Relaxed structures from a DFT study of the reaction RuCl2(CO)3* → RuCl2(CO)2* + CO* on Al-terminated RuAl(100) precovered with 3.7 Cl per nm²

They can include metastable forms and reference structures, such as a clean host or a free molecule. Learned potentials proposed many of the starting structures, and made any amorphous part.

A slab (Al48Cl4Ru36), relaxed in rev-vdW-DF2 with the first 48 atoms held:
88
Lattice="10.7907 0 0 -4.1503 9.9606 0 0 0 27.5" pbc="T T F"
Al 0 0 6
Al 4.15 0.83 6
Al 8.3 1.66 6
Al 1.66 2.49 6
Al 5.81 3.32 6
Al -0.83 4.15 6
Al 3.32 4.98 6
Al 7.471 5.81 6
Al 0.83 6.64 6
Al 4.98 7.471 6
Al -1.66 8.3 6
Al 2.49 9.131 6
Ru 2.075 0.415 7.496
Ru 6.225 1.245 7.496
Ru -0.415 2.075 7.496
Ru 3.735 2.905 7.496
Ru 7.886 3.735 7.496
Ru 1.245 4.565 7.496
Ru 5.395 5.395 7.496
Ru -1.245 6.225 7.496
Ru 2.905 7.056 7.496
Ru 7.055 7.886 7.496
Ru 0.415 8.716 7.496
Ru 4.565 9.546 7.496
Al 0 0 8.993
Al 4.15 0.83 8.993
Al 8.3 1.66 8.993
Al 1.66 2.49 8.993
Al 5.81 3.32 8.993
Al -0.83 4.15 8.993
Al 3.32 4.98 8.993
Al 7.471 5.81 8.993
Al 0.83 6.64 8.993
Al 4.98 7.471 8.993
Al -1.66 8.3 8.993
Al 2.49 9.131 8.993
Ru 2.075 0.415 10.489
Ru 6.225 1.245 10.489
Ru -0.415 2.075 10.489
Ru 3.735 2.905 10.489
Ru 7.886 3.735 10.489
Ru 1.245 4.565 10.489
Ru 5.395 5.395 10.489
Ru -1.245 6.225 10.489
Ru 2.905 7.056 10.489
Ru 7.055 7.886 10.489
Ru 0.415 8.716 10.489
Ru 4.565 9.546 10.489
Al 10.769 0.013 11.968
Al 4.165 0.828 11.988
Al 8.3 1.659 11.988
Al 1.651 2.493 11.986
Al 5.834 3.31 11.969
Al -0.811 4.147 12.001
Al 3.3 4.997 11.981
Al 7.469 5.809 11.97
Al 0.828 6.639 11.991
Al 4.982 7.476 11.968
Al -1.644 8.275 11.985
Al 2.473 9.136 11.985
Ru 2.076 0.384 13.465
Ru 3.736 2.941 13.468
Ru 7.914 3.742 13.524
Ru 5.377 5.391 13.506
Ru -1.244 6.206 13.526
Ru 2.905 7.051 13.512
Ru 7.071 7.895 13.509
Ru 4.554 9.546 13.531
Ru 6.2 1.241 13.578
Ru -0.387 2.099 13.568
Ru 1.262 4.534 13.588
Ru 0.375 8.735 13.585
Al 0.012 0.007 14.779
Al 8.309 1.672 14.799
Al 5.816 3.339 14.779
Al 7.463 5.813 14.785
Al 0.827 6.631 14.794
Al 4.992 7.463 14.785
Al 2.472 9.106 14.811
Al 4.072 0.889 14.909
Al 1.731 2.435 14.914
Al -0.812 4.16 15.031
Al 3.319 5.004 14.994
Al -1.675 8.259 14.998
Cl 2.932 1.664 16.864
Cl -0.882 4.053 17.203
Cl 3.488 5.285 17.156
Cl -1.849 8.061 17.162
